[r2SCAN ΔSCF on r2SCAN+rVV10 geometries] (111)-oriented bixbyite In2O3 with a bare surface, surface In atom (bonded to 4 O, and to 2 F of the adsorbate; 1.0 Å below the adsorbate-free surface's top heavy atom) beside reacted MoF6 (split into F5MoO (with O from the slab, on In) and F (on In)), surface concentration Γ = 0.56 nm⁻² (remark: its lab check passed, but had no case like this; other products may be lower): core-level In 3d5/2 binding-energy shift (relative to the substrate's own line) = 0.43 eV, initial-state part of the In 3d5/2 shift (relative to the substrate's own line) = 0.22 eV, final-state (screening) part of the In 3d5/2 shift (relative to the substrate's own line) = 0.21 eV